First-principles data

## trigonal TiNiAl<sub>2</sub>(11-20) surface (P3m1, No. 156), 9.8 Å thick film
PET-OMat-S (machine-learned potential) results
surface energy: 1.3 J m⁻²

## Cu8Si (I4/mmm), (101) surface, 13.1 Å film
PET-OMat-S (machine-learned potential) results
surface energy: 1.6 J m⁻²

## Co5NiGa6 (Cmmm), (010) surface, 6.0 Å film
HSE results
remark: doubtful: it includes the strain energy of another functional's geometry
surface energy: 1.0 J m⁻²

## monoclinic YScN<sub>2</sub>(010) surface (C2/m, No. 12), 14.9 Å thick film
r²SCAN results
surface energy: 2.5 J m⁻²

## CrTiSiN (R3m), (11-20) surface, 5.8 Å film
HSE results
remark: doubtful: it includes the strain energy of another functional's geometry
surface energy: 1.5 J m⁻²

## hexagonal Zr<sub>3</sub>PtCu<sub>2</sub>Al<sub>3</sub>(10-10) surface (P-62m, No. 189), 11.4 Å thick film
MACE-MPA-0 (machine-learned potential) results
surface energy: 1.9 J m⁻²

## rhombohedral ZnInAsTe(11-20) surface (R3m, No. 160), 10.7 Å thick film
PET-OMat-S (machine-learned potential) results
surface energy: 0.4 J m⁻²

## tetragonal Pd<sub>4</sub>Au<sub>5</sub>(100) surface (I4/mmm, No. 139), 8.5 Å thick film
HSE03 results
remark: doubtful: it includes the strain energy of another functional's geometry
surface energy: 1.4 J m⁻²

## tetragonal MgY<sub>5</sub>Sc<sub>4</sub>(101) surface (P4/mmm, No. 123), 10.2 Å thick film
PET-OMAD-S (machine-learned potential) results
surface energy: 1.1 J m⁻²

## cubic Cs<sub>2</sub>KRhCl<sub>6</sub>(110) surface (Fm-3m, No. 225), 11.2 Å thick film
r²SCAN results
surface energy: 0.2 J m⁻²

## orthorhombic Mn<sub>6</sub>Co<sub>5</sub>Pt(001) surface (Immm, No. 71), 18.2 Å thick film
SevenNet-0 (machine-learned potential) results
surface energy: 1.4 J m⁻²

## Rh2Ga5 (C2/c), (001) surface, 10.7 Å film
HISS results
remark: doubtful: it includes the strain energy of another functional's geometry
surface energy: 1.4 J m⁻²

## rhombohedral Mn<sub>3</sub>Fe<sub>2</sub>Co<sub>2</sub>(0001) surface (R-3m, No. 166), 13.9 Å thick film
MACE-MPA-0 (machine-learned potential) results
surface energy: 1.7 J m⁻²

## rhombohedral Mg<sub>2</sub>YCu<sub>2</sub>Ge<sub>2</sub>(11-20) surface (R-3m, No. 166), 4.2 Å thick film
GGA-PBEsol results
surface energy: 1.0 J m⁻²

## tetragonal Pu<sub>2</sub>Pt<sub>2</sub>In(100) surface (P4/mbm, No. 127), 7.6 Å thick film
optB86b-vdW results
remark: not the ground state; doubtful: it includes the strain energy of another functional's geometry
surface energy: 1.6 J m⁻²

## Pt2Cu13 (P-1), (100) surface, 10.6 Å film
rev-vdW-DF2 results
remark: doubtful: it includes the strain energy of another functional's geometry
surface energy: 1.8 J m⁻²

## tetragonal ordered PbS<sub>0.6</sub>Se<sub>0.4</sub>(110) surface (I4/mmm, No. 139), 9.0 Å thick film
HSE results
surface energy: 0.2 J m⁻²

## hexagonal Co<sub>4</sub>PtNi(11-20) surface (P6/mmm, No. 191), 8.0 Å thick film
PET-OMat-S (machine-learned potential) results
surface energy: 2.0 J m⁻²

## Ge2SbTe4 (C2/m), (110) surface, 3.9 Å film
GGA-PBEsol results
surface energy: 0.3 J m⁻²

## Pt4Ni5 (C2/m), (110) surface, 13.3 Å film
EAM (force field) results
surface energy: 2.8 J m⁻²

## orthorhombic BaMg<sub>5</sub>Pt<sub>2</sub>(100) surface (Immm, No. 71), 10.8 Å thick film
r²SCAN results
surface energy: 0.9 J m⁻²

## hexagonal HfGe<sub>2</sub>(0001) surface (P6<sub>2</sub>22, No. 180), 16.3 Å thick film
r²SCAN results
surface energy: 1.7 J m⁻²

## monoclinic Ca<sub>2</sub>Pd<sub>2</sub>Bi(100) surface (C2/c, No. 15), 4.9 Å thick film
r²SCAN results
surface energy: 0.9 J m⁻²

## orthorhombic SrAg<sub>5</sub>Se<sub>4</sub>(100) surface (Immm, No. 71), 6.3 Å thick film
GGA-PBEsol results
surface energy: 0.5 J m⁻²